Calculated properties

When Mn_W–V_Se complex in free-standing monolayer 2H-WSe$_{2}$ is calculated with dielectric-dependent range-separated hybrid r2SCAN, the most stable charge with Fermi level in mid gap is 0.00 e, the highest stable charge is 1 e and the lowest stable charge is -1 e.